{"compound": "O-vacancy–2F complex near the interface of an orthorhombic Hf0.5Zr0.5O2(100) layer on amorphous SiO2", "system": "a-SiO2 side of interface 1, d = 1.9 Å", "method": "DFT-r2SCAN", "remark": "one site in one model; not checked against measurements", "binding energy (positive if bound) relative to 2 separate atoms of interstitial F 5.9 Å into the amorphous SiO2 (Fermi level at mid-gap of orthorhombic Hf0.5Zr0.5O2) [eV]": 4.56, "binding energy (positive if bound) relative to 2 separate atoms of interstitial F 5.9 Å into the amorphous SiO2 (Fermi level at the CBM of orthorhombic Hf0.5Zr0.5O2) [eV]": 0.10}